When monoclinic Co7Ge(110) surface [C2/m, monoclinic] is calculated with r²SCAN, the surface energy γ is 2.11 J/m2. We ran r²SCAN on CsCl-type ScIr(211) surface and found that its workfunction is 3.49 eV. We ran r²SCAN on monoclinic Ba6Lu2Al4O15(101) surface [P2/c, monoclinic] and found that its ionisation energy is 4.07 eV. When cubic Hf2Zr6C7 [Fm-3m, cubic] is calculated with r²SCAN, the volume per atom is 13.8 Å^3/atom.